Compound  Space group  Case  Functional  Remark  Result
Si(SiH₃)(OH)₂-SiH₃ + HF + H₃O⁺ (aqueous Si–Si cleavage, Si cluster model)  -  3 more waters included explicitly, 1 mol dm⁻³ etchant with its components already associated, proceeds associatively  r2SCAN-D4/SMD//B3LYP-D4  this method missed its lab check; the change with temperature is unreliable  log10(k_Eyring/s⁻¹) per bond at 80 °C with 1 mol/L pre-associated etchant -2.3
In₂O₃ with an amorphous structure  -  O atom (bonded to 3 In; to 4 In without the defect; 3.21 Å from the defect) at an O vacancy (charge +2; the missing O was bonded to 4 In; nearest metals In at 2.2 Å, In at 2.5 Å, In at 2.9 Å, In at 3.0 Å and In at 3.6 Å)  LAK on r2SCAN geometries  such values missed their lab check; a learned potential made the glass  ¹⁷O C_Q 3.14 MHz
a-SiO₂ (4.1 OH/nm²)  -  surface O atom (bonded to Si, and to Si of the adsorbate; 0.5 Å below the adsorbate-free surface's top heavy atom) beside the adsorbed product of the step O-H* + SiH3(NSi2H6) → O-SiH2(NSi2H6)* + H2, coverage 0.69 × 10¹⁴ cm⁻²  r2SCAN ΔSCF on r2SCAN+rVV10 geometries  its lab check passed, but had no case like this; one small patch, and a learned potential made the glass; the surface is metastable, as it has a lower form; the product may have lower forms  EB(O 1s) (adsorbate-free surface E_vac = 0, calibrated to one experimental line) 538.00 eV; O 1s binding energy shift relative to the substrate peak -0.20 eV; O 1s CLS in the initial-state approximation, relative to the substrate peak -0.23 eV; O 1s core-level shift from the substrate line (final-state part only) 0.03 eV
GaN  P6₃mc  ordered alloy with indium at a site fraction x = 1/6 on the gallium sublattice, wurtzite-type, uncharged Ga₅InN₆ cell in space group P31m, under pure shear stress along [-12-10] on (10-10), remaining stresses relaxed  PBEsol  -  true shear stress at a shear strain of 21% 15.5 GPa; true shear stress at a shear strain of 24.5% 16.4 GPa; true shear stress at a shear strain of 28% 16.5 GPa; true shear stress at a shear strain of 29.8% 16.3 GPa; true shear stress at a shear strain of 31.5% 15.9 GPa
substrate-free ZrO₂ film 8 cation layers thick, cut parallel to the (112) plane of the tetragonal P42/nmc crystal  -  2 adsorbed H₂O per face per 37 Å² surface unit cell, indices based on a 3.6 × 3.6 × 5.2 Å unit cell  LDA on r2SCAN+rVV10 geometries  the same calculation in r2SCAN+rVV10 missed its lab check; it may have no barrier to the lower form; only metastable  surface formation energy (mean of both faces, relative to the crystal and free H2O at 0 K) 0.08 J/m^2; reaction energy per H₂O taken up by the bare film (negative if exothermic) -1.980 eV
bare Mo(110)  -  reaction [C5H4N]* + Mo(NtBu)2(NMe2)2 → NMe2* + [C5H4N]Mo(NtBu)2(NMe2)* (Mo(NtBu)2(NMe2)2 = bis(tert-butylimido)bis(dimethylamido)molybdenum) at a full inhibitor layer of pyridine (bound by pyridine → C5H4N* + ½ H2; 4.6 per nm²), less one molecule per cell,, 1.54 nm² cell, gas at 10 Pa  transition-state theory on rev-vdW-DF2//r2SCAN+rVV10  not checked against measurements; from a constrained structure, not a true saddle; its electronic state is in doubt; with estimated vibrations  log10 k_fwd (k_fwd in s⁻¹, adsorbed reactant) at 250 °C -9.2
splitting of SiF₂(CH₃)₂* into co-products SiF₂CH₃* and CH₃* on the (0001) face of ruthenium  -  -  harmonic transition-state theory on RPBE//rev-vdW-DF2  -  log10 of the reverse rate constant in s⁻¹ at 300 °C, per site at unit coverages -2.9; log10 of the reaction probability per gas-surface collision at 300 °C -20.0
CsCl-type YTl  -  DFT-r2SCAN optimised crystal structure  r2SCAN + Boltzmann transport with a constant mean free path  not checked against measurements  orbital magnetoresistance with the field perpendicular to the current (three-axis average, field × mean free path = 100 T nm) 0.69 %; orbital magnetoresistance with the field perpendicular to the current (three-axis average, field × mean free path = 1000 T nm) 39 %; longitudinal orbital MR ratio [ρ(B) − ρ(0)]/ρ(0) at Bℓ = 100 T nm, three-axis mean 0.37 %; longitudinal orbital MR ratio [ρ(B) − ρ(0)]/ρ(0) at Bℓ = 1000 T nm, three-axis mean 17 %
LuCd₂  P6/mmm  DFT-r2SCAN optimised crystal structure  r2SCAN + Boltzmann transport with a constant relaxation time  this method missed its lab check on Hall coefficients for a constant mean free path; the lattice has imaginary phonons at 295 K in one or more functionals; the mean Hall coefficient's sign depends on the scattering that is assumed  ordinary Hall coefficient R0 at 295 K in a weak field parallel to a (negative for electron-like carriers) -0.967 ×10⁻¹⁰ m³/C; RH (ordinary, B → 0, B ∥ c, T = 295 K, negative if electron-like) 2.70 ×10⁻¹⁰ m³/C; direction-averaged ordinary low-field Hall coefficient RH at 295 K (negative for electrons) 0.256 ×10⁻¹⁰ m³/C
the gas-phase reaction Ru(acnac)2 → Ru(acnac) + acnac  -  acnac: 4-methylamino-3-penten-2-onato  ωB97M-V//PBE0-D3(BJ)  not checked against measurements  BDE at 298 K 431.6 kJ mol⁻¹; reaction Gibbs energy, ΔrG, at T = 298 K and p = 1 bar 363 kJ mol⁻¹; reaction Gibbs energy, ΔrG, at T = 500 K and p = 1 bar 315 kJ mol⁻¹; reaction Gibbs energy, ΔrG, at T = 700 K and p = 1 bar 267 kJ mol⁻¹
two-atom system of uncharged Ti and W in free space  -  collision: head-on, energy: CM frame, electronic state: lowest found  scalar-relativistic ωB97M-V  not checked against measurements  closest-approach distance at 300 eV 0.837 Å; closest-approach distance at 1000 eV 0.621 Å; closest-approach distance at 3000 eV 0.445 Å
second transition state in the aqueous cleavage of the Si-O bond of Si(OH)2F-OSi(OH)3 (a cluster model of SiO2) by HO2⁻ (keeping its O-O bond)  -  3 further explicit waters, etchant at 1 mol/L, associative path; at this point: Si-O breaks  B3LYP-D4/C-PCM  -  interatomic distance r(Si-O) for the bond to the departing group 2.350 Å; magnitude of the imaginary vibrational frequency 107 cm^-1
yttrium- and scandium-doped Pca2_1 HfO₂ with the two dopants on 6.25% and 6.25% of the cation sites respectively and 3.12% of the O sites vacant for charge compensation  -  mechanically free, single Hf₂₈Y₂Sc₂O₆₂ SQS, monodomain, long axis as 1, polarization as 3, sign of P taken from the fluorite reference  LDA  not checked against measurements  piezoelectric strain coefficient d33 -2.1 pm/V; piezoelectric strain coefficient d31 0.2 pm/V; piezoelectric strain coefficient d32 -2.3 pm/V; piezoelectric strain coefficient d15 0.5 pm/V; piezoelectric strain coefficient d24 8.5 pm/V; substrate-clamped piezoelectric response d33,f along c -2.86 pm/V
a-HfO₂ (6.7 OH/nm²)  -  reaction C5H13O3Si* + H2O → C5H14O3Si + OH* at a full inhibitor layer of trimethoxy(propyl)silane (bound by Si(nPr)(OMe)3 + H* → SiC5H13O2* + CH4O; 2.5 per nm²), 1.19 nm² supercell  HSE06-D3(BJ)//r2SCAN+rVV10  r2SCAN+rVV10 missed its lab check on layers' densities and losses; one patch of a glass that a learned potential made  energy barrier with respect to the adsorbed state 0.87 eV; ETS relative to the separated reactants 0.28 eV; energy of the adsorbed products relative to the separated reactants -0.03 eV; ΔE, separated reactants → separated products 0.99 eV; byproduct desorption energy, E_des 1.02 eV
perovskite BaTiO3  -  (001) film clamped to the lattice of SrRuO3, space group P4mm, pseudocubic axes a ≤ b  LDA  not checked against measurements  unit-cell edge length a 3.864 Å; b 3.864 Å; c-axis length 4.064 Å; cell volume divided by the number of formula units 60.69 Å^3; average bond angle at anions shared by neighboring octahedra 173.9 degrees
the aqueous equilibrium [WF5(OH)] ⇌ [WOF5]⁻ + H⁺  -  -  DLPNO-CCSD(T)/CBS//B3LYP-D4 plus ωB97M-V/SMD solvation with no outer waters and a literature proton hydration energy  the same calculation in ωB97M-V/SMD missed its lab check; the method's mean absolute error on like measurements is 4.4 log units  pKa (25 °C) -21.5
HF(aq) + Zn(OH)(OSn(OH)₃)(H₂O)₂(aq) → SnF(OH)₃(aq) + Zn(OH)₂(H₂O)₂(aq)  -  undissociated species, c = 1 mol/L, pure H2O as implicit solvent only  LC-ωPBE-D3(BJ)/SMD//B3LYP-D4  checked against only a few measurements; the continuum hydrates HF too weakly  Gibbs free energy of reaction at 25 °C -27.4 kJ mol⁻¹
surface-bound SiH on silicon-terminated TaSi₂(10-12)  -  -  RPBE//rev-vdW-DF2  the same calculation in rev-vdW-DF2 missed its lab check  formation energy w.r.t. SiH₄(g) + H₂(g) -0.39 eV
porous organosilica glass (SiCOH) with Me/Si = 2/3 (simulation cell: Si₂₇C₁₈O₄₅H₅₄)  -  one HCl molecule, at one supercell's bottleneck, with a closest H–H contact of 2.12 Å and its centre 3.18 Å from the nearest atom of the empty host  r2SCAN+rVV10  the glass is a bond-switching model; the top is approximate, as no saddle converged  length of the diffusive jump over the energy barrier 3.2 Å; maximum net displacement of a glass atom in the jump over the barrier 0.4 Å; saddle-point energy of that single hop relative to its higher-energy endpoint (lower-precision settings) 0.01 eV; migration energy Em for that individual jump from its deeper side, computed with coarser settings 0.02 eV
Sn_S defect in a free-standing 1T-SnS₂ monolayer  -  -  HSE06  not checked against measurements  formation energy when neutral (from α-Sn and α-S) 1.92 eV; neutral defect formation energy (Sn-rich) 1.24 eV; neutral defect formation energy (S-rich) 3.28 eV
surface-hydroxylated (0001) α-Al₂O₃ (areal density of bridging OH = 15.3 nm⁻²)  -  Br atom (bonded to Zr; accepting 2 H bonds from O; one of 4 alike) of intact adsorbed ZrBr4, coverage 0.73 × 10¹⁴ cm⁻²  r2SCAN on r2SCAN+rVV10 geometries  -  atoms-in-molecules (AIM) charge on Br in the ground state -0.62 e; net Bader charge of the core-ionized bromine atom, core-hole charge included 0.06 e; number of electrons gained by the adsorbate on core-hole formation from Bader analysis, which overestimates the charge transfer 0.17; range of initial-state Br 3d5/2 core-level shifts among like atoms (max − min) 0.11 eV
FeB-type TiSi  Pnma  -  r2SCAN + Boltzmann transport  this method missed its lab check  a-axis phonon-limited resistivity at 673 K 55.0 micro-ohm cm; b-axis phonon-limited resistivity at 673 K 53.1 micro-ohm cm; electrical resistivity due to phonon scattering at 673 K, current along c 53.0 micro-ohm cm; phonon-limited electrical resistivity at 673 K, averaged over directions 53.7 micro-ohm cm
gaseous SiF(OH)3  -  name: fluorotrihydroxysilane  binary-encounter-Bethe (BEB) theory on Hartree-Fock orbitals with an ωB97M-V threshold  not checked against measurements  total electron ionization cross section at 15 eV 0.165 Å²; total electron ionization cross section at 20 eV 1.26 Å²; total electron ionization cross section at 30 eV 3.86 Å²; total electron ionization cross section at 50 eV 6.59 Å²; total electron ionization cross section at 70 eV 7.68 Å²; total electron ionization cross section at 100 eV 8.08 Å²
an isolated pair of neutral H and Pt atoms  -  lowest electronic state found, relative to the separate atoms  scalar-relativistic LDA  not checked against measurements; lacks spin-orbit coupling, which matters here  interatomic potential at 1 Å 3.460 eV; interatomic potential at 1.1 Å -0.237 eV; interatomic potential at 1.2 Å -2.384 eV; interatomic potential at 1.3 Å -3.558 eV
non-crystalline Ga-Zn oxide of metal composition Ga:Zn = 5:1  -  Ga atom (bonded to 4 O; 3.25 Å from the defect) at an O vacancy (charge +2; the missing O was bonded to 3 Ga and 1 Zn; nearest metals Ga at 2.1 Å, Ga at 2.3 Å, Ga at 2.8 Å, Zn at 2.9 Å and Ga at 3.1 Å)  r2SCAN  such values missed their lab check; a learned potential made the glass; includes a lasting rearrangement of the glass; the sign means little, as η is near 1  C_Q(⁷¹Ga) -22.2 MHz; asymmetry parameter η of the electric field gradient tensor 0.93
gaseous SnBr  -  -  PBE0-D3(BJ)  spin-orbit coupling is treated only roughly  dipole moment 2.39 D; HOMO eigenvalue -5.00 eV; calculated HOMO/LUMO gap, ΔEH-L 1.80 eV; E_ZPE 1.5 kJ mol⁻¹; standard-state entropy at 298 K 265 J/(mol K); strongest infrared absorption peak, harmonic wavenumber 243 cm^-1
rhodium interstitial in amorphous InGaZnO₄  -  EF halfway between the valence and conduction band edges  HSE06 on r2SCAN geometries  not checked against measurements; a learned potential made the glass  energetically favoured charge state 3 e
O-covered Cu(111) at a coverage of 18.2 O atoms/nm², starting from the clean surface  -  reaction O(g) → O(surface), 0.66 nm² surface cell  rev-vdW-DF2//r2SCAN+rVV10  r2SCAN+rVV10 missed its lab check; a rebuilt layer, which a real surface needn't reach; r2SCAN+rVV10's magnetism here may be an artefact  ΔEr averaged over coverage from 0 to this value -4.46 eV
the gas-phase dissociation GeBr2I → GeBrI + Br  -  -  B2GP-PLYP-D3(BJ)//ωB97X-D3(BJ)  not checked against measurements  bond dissociation energy (BDE) at 0 K 1.60 eV
Mo₃Al  Pm-3n  Hᵢ  LAK + defect scattering theory  not checked against measurements  residual resistivity per atomic percent in the dilute limit 1.59 μΩ cm per at.%
clean Al(111)  -  surface Al atom (bonded to 6 Al, and to Cl of the adsorbate; 0.4 Å above the adsorbate-free surface's top heavy atom) beside reacted HCl (split into Cl (on Al) and H (on Al)), coverage 0.91 × 10¹⁴ cm⁻²  r2SCAN on r2SCAN+rVV10 geometries  other products may be lower  atoms-in-molecules (AIM) charge on Al in the ground state 0.83 e; net Bader charge of the core-ionized aluminum atom, core-hole charge included -0.38 e
GaAs (001) (beta2(2x4) reconstruction, otherwise clean)  -  reaction H* → H(g) (desorption of a radical) at a surface As atom, a neighbouring As bears nothing, the dimer is a top one, 2.55 nm² cell  RPBE//r2SCAN+rVV10  not checked against measurements  energy of desorption 1.59 eV